monolayer of WSe2, recoil ejection of Se from the surface, kick 50° from the outward normal at a random open azimuth to the Se atom, which has 3 Se-W bonds to the surface and is outermost, 1.51 nm² cell at 0 K, one trajectory after a recoil of 7.022 eV
functional: r2SCAN molecular dynamics
force pulling the Se back (at 21.75 fs): 2.72 eV/Å
force pulling the Se back (at 52.2 fs): 0.87 eV/Å
force pulling the Se back (at 91.16 fs): 0.26 eV/Å
force pulling the Se back (at 127.16 fs): 0.17 eV/Å
force pulling the Se back (at 175.16 fs): 0.12 eV/Å
force pulling the Se back (at 217.16 fs): 0.15 eV/Å